Computed values

| Compound | Space group | Case | Theory | Remark | Mean outward shift of the defect site's first shell of neighbours [Å] | Largest shift of a host atom [Å] |
|---|---|---|---|---|---|---|
| MnFeBr4 | R-3m | neutral Br vacancy (next to 3 Fe), 24-atom cell | r2SCAN+rVV10 | doubtful: the cell, or its vacuum, may be too small for this result | 0.609 | 0.683 |
| Zr₂WMoC₄ | P2/m | neutral zirconium monovacancy (site 1 of 2), 32-atom cell | r2SCAN | - | 0.023 | 0.173 |